Simulation summary

Within ωB97M-V//ωB97X-D3(BJ), the CBrI2⁺ + F + 2e⁻ channel in electron ionization of gaseous CFBrI2 is found to have a thermochemical onset at 0 K of 11.95 eV.
Within transition-state theory on r2SCAN+rVV10, the reaction N-AlMe(OiPr)* + NH3 → N-Al(NH2)(OiPr)* + CH4 (co-reactant's ligand exchange; following N-H* + AlMe2(OiPr) → N-AlMe(OiPr)* + CH4; the grafted Al is bonded to one N and two NH2 of the surface) on β-Si3N4(0001) with 6.0 NH2 and 6.0 NH per nm² (1.50 nm² cell) (remark: this method missed its lab check on barriers; a lower path may exist) is found to have a log10 of the gas-surface reaction rate in s⁻¹ per free site at a reactant gas pressure of 1 Torr and 100 °C of -6.4, a log10 of the gas-surface reaction rate in s⁻¹ per free site at a reactant gas pressure of 1 Torr and 200 °C of -4.4, a log10 of the gas-surface reaction rate in s⁻¹ per free site at a reactant gas pressure of 1 Torr and 300 °C of -3.0, a log10 of the gas-surface reaction rate in s⁻¹ per free site at a reactant gas pressure of 1 Torr and 400 °C of -2.0, a log₁₀ of the first-order rate constant for reaction from the adsorbed state, in s⁻¹, at 100 °C of -1.0 and a log₁₀ of the first-order rate constant for reaction from the adsorbed state, in s⁻¹, at 200 °C of 1.9.
SiHCl(ads) → SiH(ads) + Cl(ads) on Si-terminated C54-phase TiSi2(111) was studied in r2SCAN+rVV10//rev-vdW-DF2 (remark: the same calculation in rev-vdW-DF2 missed its lab check; no saddle, as the path falls straight to the products), where its forward barrier on the proposed reaction coordinate, measured from the adsorbed reactant equals 0.65 eV.
CH3C(CH3)NH_ads on tungsten (110) was studied in detailed balance with unit sticking on rev-vdW-DF2 (remark: this method missed its lab check on binding energies), where its log₁₀ of the desorption rate coefficient in s⁻¹ at 200 °C equals -5.6, its log₁₀ of the desorption rate coefficient in s⁻¹ at 300 °C equals -1.4 and its log₁₀ of the desorption rate coefficient in s⁻¹ at 400 °C equals 1.5.
the Al vacancy on Al/Lu-terminated L12 Al3Lu(111) (ideal cut) was studied in RPBE (remark: the same calculation in r2SCAN missed its lab check on pure metals' adatoms; this ideal face wouldn't be stable in equilibrium), where its barrier height for migration equals 1.06 eV, its total activation energy of diffusion (E_form + E_mig), stoichiometric crystal at 300 °C equals 1.74 eV and its migration barrier counted from the lowest metastable state on its path equals 0.91 eV.
A magnesium-site vacancy (V(Mg)) in magnesium oxide (MgO) in Fm-3m (most stable configuration of each charge state) was studied in HSEsol (remark: the supercell may bias an open shell's anisotropy; not checked against measurements), where its lowest of the three principal elastic dipole components, charge -1, Fermi level pinned to the VBM (positive = lattice dilation) equals 1.5 eV, its intermediate principal value of the elastic dipole tensor (positive = expansive) for charge state -1, Fermi level at the VBM equals 3.2 eV and its largest principal value of the elastic dipole tensor in charge state -1 with the Fermi level at the VBM (positive for lattice expansion) equals 3.2 eV.
Within LDA, held-flat layered hexagonal Al0.67Sc0.33N with O on the anion sublattice (12.5% of sites) and compensating vacancies on the cation sublattice (4.17% of sites) (cell and ions relaxed to zero stress, single Al30Sc16N42O6 SQS cell) (remark: not checked against measurements) is found to have a ΔE relative to wurtzite of 40.3 meV per formula unit.
Within PBEsol ΔSCF on r2SCAN+rVV10 geometries, a Cl atom (bonded to Ti) of intact adsorbed TiCl4 on bare amorphous InGaZnO4 (coverage 0.86 per nm²) (remark: not checked against measurements; one small patch, and a learned potential made the glass) is found to have a ΔBE(Cl 2p3/2) vs. Cl bonded to Ti in TiCl4(g) of -1.85 eV.
polar orthorhombic (Pca21) ZrO2 with Sr on 3.12% of the cation sites and compensating vacancies on 1.56% of the O sites (biaxially strained (0%) (001) film, single Zr31SrO63 SQS, coherent polarization reversal, O-crossing path through Pbcm (cation planes traversed)) was studied in r²SCAN (remark: the same calculation in r2SCAN+rVV10 missed its lab check; real films switch at far lower fields), where its intrinsic coercive field from max. dE/dP along the path, forward switching equals 15.4 MV/cm and its intrinsic coercive field from the maximum slope of the switching path, backward equals 15.4 MV/cm.
The band of the antisymmetric C-H stretch of CH3 bonded to C (6 modes per cell) at the reacting site after the step Ge-H* + Hf(NEtMe)4 → Ge-Hf(NEtMe)3* + HNEtMe on H-terminated Ge(100)-(2×1) (one H per dimer atom) (cell covering 1.3 square nanometres) was studied in rev-vdW-DF2 (remark: the product may have lower forms), where its harmonic vibrational frequency (intensity-weighted average) equals 3012 1/cm.
a Si vacancy close to the Si(001)/SiO2 interface in model no. 3 (on the Si side, 4.8 Å from interface 2, site with 4 Si nearest neighbors, Fermi level at the Si valence band maximum, Si reservoir) was studied in HISS (remark: one site in one model; a nearby site is lower; a lower state of another sort isn't counted; not converged with the cell's size; not checked against measurements), where its defect formation energy in charge state +1 equals 3.66 eV.
Within r2SCAN+rVV10, parallel-stacked bilayer SnSe2 in the AbC BcA configuration (stacking written from the bottom layer up, anion sites capitalized) (remark: not checked against measurements) is found to have an E − E(AbC AbC) of 18.59 meV per unit cell.
Cl on C's site next to interstitial O in 4H-SiC in P63mc (4H polytype, charge 0, spin 1/2, on the quasi-cubic site of C, about Cs symmetry, nucleus: Si with 4 C at 1.90 to 1.91 Å, 3.38 Å from the atom with the most spin) was studied in HSE (remark: the isotropic part lacks core polarization), where its ²⁹Si a_iso equals -53.5 MHz and its A_dip(²⁹Si) (A∥ = A_iso + 2A_dip) equals -2.35 MHz.
A Ga atom (neighbours O at 1.88, 1.90, 1.92 and 1.96 Å; H at 1.79 Å; nearest metal In at 3.11 Å; 1.79 Å from the defect) at an O vacancy holding one H (charge +1; as H on metal; the missing O was bonded to 2 In, 1 Ga and 1 Zn; nearest metals Ga at 2.0 Å, Zn at 2.2 Å, In at 2.4 Å, In at 2.6 Å and In at 2.8 Å) in non-crystalline In–Ga–Zn oxide with [In]:[Ga]:[Zn] = 4:1:1 was studied in HSE06 ΔSCF on r2SCAN geometries (remark: not checked against measurements; a learned potential made the glass; without the cell's charged background, about 0.2 eV higher per unit of positive charge), where its ΔBE(Ga 2p) relative to the Ga mean in the defect-free film equals -0.01 eV.
gaseous AlH(NEtMe2) (name: (ethyldimethylamine)hydridoaluminium) was studied in binary-encounter-Bethe (BEB) theory on Hartree-Fock orbitals with an ωB97M-V threshold (remark: not checked against measurements), where its peak electron-impact total ionization cross section (TICS) equals 17.2 Å² and its electron energy at which the ionization cross section peaks equals 66 eV.
A complex of carbon replacing oxygen and an interstitial hydrogen atom (C(O)–H(i)) in m-zirconia (charge 0, spin 1/2, on the O site with 3 Zr at a mean 2.09 Å, about C1 symmetry, nucleus: O with 4 Zr at 2.16 to 2.27 Å, 2.88 Å from the atom with the most spin) was studied in DD-PBE0 on HSE06 geometries (remark: this charge is never the stable one), where its ¹⁷O Fermi contact term equals -11.6 MHz, its ¹⁷O anisotropic HFCC A_aniso (A∥ = A_iso + 2A_aniso) equals -4.30 MHz, its ¹⁷O CQ equals -0.72 MHz and its spin density integrated over the atom's Voronoi cell equals 0.031 electrons.